Sr2Mg2Ag4AlIn3 (space group Cm, no. 8)
functional: r2SCAN+D4
volume: 24.0 Å³/atom